cubic HfC (Fm-3m), (001)[110] shear loading, all other σij = 0; r²SCAN; Hf-C bond length (most elongated bond of this type) under a shear strain of 0%: 2.320 angstrom; Hf-C bond length (most elongated bond of this type) under a shear strain of 1.4%: 2.321 angstrom; Hf-C bond length (most elongated bond of this type) under a shear strain of 3.5%: 2.322 angstrom; Hf-C bond length (most elongated bond of this type) under a shear strain of 7%: 2.329 angstrom; Hf-C bond length (most elongated bond of this type) under a shear strain of 10.5%: 2.340 angstrom; Hf-C bond length (most elongated bond of this type) under a shear strain of 14%: 2.356 angstrom
Pd in place of one Ir atom 0.3 Å below the Al/Ir-terminated IrAl(110) surface; r2SCAN+rVV10 on rescaled rev-vdW-DF2 geometries (remark: the same calculation in rev-vdW-DF2 missed its lab check on pure metals); Pd-for-Ir substitution energy vs. solid palladium and iridium: -0.24 eV; segregation energy ΔE_seg referenced to a like site 4.4 Å beneath the surface (negative values favour this site): -0.83 eV
monoclinic HfO2 (P21/c), (Ca_Hf + N_O) complex, charge 0, spin 1/2, on the O site with 3 Hf at a mean 2.08 Å, about C1 symmetry, nucleus: O with 3 Hf at 2.05 to 2.12 Å, 2.53 Å from the atom with the most spin; PBEsol on HSE06 geometries; isotropic part of the ¹⁷O hyperfine tensor: -5.77 MHz; anisotropic ¹⁷O hyperfine coupling constant b (A∥ = a + 2b): -6.57 MHz; e²qQ/h for ¹⁷O: -0.66 MHz; net spin within the atom's Voronoi cell: 0.040 electrons
intermediate in the aqueous oxidation of the Ge-Ge bond of Ge(OGeH3)3-GeH3 (a cluster model of germanium under its native oxide) by H2O2, 3 further explicit waters, etchant at 1 mol/L, multistep oxidation; at this point: adduct; B3LYP-D4/C-PCM; distance between the central Ge and the leaving Ge: 2.450 angstrom
[Fe(C3H4N2)2(H2O)4]2+ (solvent: water), octahedral, quintet, ligand bound by 2 ring N, protonated at ring N ×2; ligand, in any protonation state: imidazole; ωB97M-V/SMD//B3LYP-D4 with no outer waters; highest occupied orbital eigenvalue εH: -8.657 eV; LUMO energy level (E_LUMO, potentially a diffuse state): 0.464 eV; ΔG_solv (implicit solvent): -763.9 kJ mol⁻¹; dipole moment about the center of mass: 7.83 D
diamond (C), (Mg_C + N_C) complex, charge 0, spin 1/2, about Cs symmetry, nucleus: Mg with 1 N at 1.80 Å and 11 C at 1.84 to 2.57 Å, part of the defect, 1.87 Å from the atom with the most spin; DD-PBE0 on HSE06 geometries; ²⁵Mg NQCC: 22.2 MHz; net spin within the atom's Voronoi cell: 0.063 electrons
amorphous In-Ga oxide (In:Ga = 1:1), Ga atom (bonded to 5 O at 1.85 to 2.25 Å), defect-free, quenched sample 5; HSE06 on r2SCAN geometries (remark: such values missed their lab check; a learned potential made the glass); gallium-71 quadrupolar coupling C_Q: -12.6 MHz
bare Al(111) surface, band of the bend of CH bonded to two C and Ru (the 6th highest in wavenumber of 6 such; 3 modes per cell) at the reacting site after the step RuCp2 → Ru(C5H5)* + C5H5*, slab model with a cell area of 1.1 nm²; GGA-PBEsol (remark: not checked against measurements; the product may have lower forms); IR band intensity per simulation cell (electric field along the surface normal): 43 km/mol
α-quartz SiO2(10-10) with a vicinal silanol density of 7.6 nm⁻², etch step (*O)2Si(OH)2 + H2O(g) + H2O(g) → (*O)Si(OH)3 + *OH + H2O(g) (H2O breaking the Si-O back bond, with a second H2O as the proton's relay; once the site has reacted with 1 H2O), lateral cell size: 1.31 nm²; HSE06-D3(BJ)//r2SCAN+rVV10 (remark: not checked against measurements); energy of co-adsorption of both molecules prior to reaction (exothermic negative): -1.32 eV; overall reaction energy (isolated reactants to isolated products): 0.30 eV; energy of the separated products relative to the separated reactants for the best site found: -0.28 eV; ΔE (separated reactants → adsorbed products): -0.15 eV
dissociation of adsorbed CH3CH(CH3)OH into adsorbed CH3CH(CH3)O and H on C2H5-precovered Ru(0001) (4.9 C2H5 per nm²), periodic surface cell of 1.02 square nanometres; harmonic transition-state theory on rev-vdW-DF2 (remark: this method missed its lab check on clean surfaces' barriers; the layer has a lower arrangement that the search missed; the search may have missed a lower arrangement of the layer; may be too fast, as any rise to the separated fragments isn't counted); log₁₀ of the forward rate constant kf (s⁻¹) at 200 °C: 8.2; log₁₀ of the forward rate constant kf (s⁻¹) at 300 °C: 9.0; log₁₀ of the forward rate constant kf (s⁻¹) at 400 °C: 9.6
Ag substituting for Cu at the (211) twin boundary in θ-CuAl2, one solute atom per 0.74 nm²; r²SCAN (remark: not checked against measurements); solute-induced change in the work of separation per solute atom in the Rice-Wang model, lowest-energy site on either fracture surface (negative = embrittling): -0.71 eV; change in ideal work of separation per area, solute in its most stable free-surface site on either side: -0.15 J/m2; E_seg^FS (substitutional in bulk CuAl2 → lowest-energy site on either fracture surface, negative = bound): -0.88 eV
zircon-type ZrSiO4, (F_O + Y_Zr) complex, charge +1, spin 1/2, about C1 symmetry, nucleus: O with 1 Si at 1.67 Å, 1 Zr at 2.20 Å and 1 Y at 2.62 Å, with the most spin; r2SCAN on HSE06 geometries (remark: in a test radical the isotropic part was over 25% off the all-electron value); isotropic part of the ¹⁷O hyperfine tensor: -64.6 MHz; anisotropic ¹⁷O hyperfine coupling constant b (A∥ = a + 2b): -68.9 MHz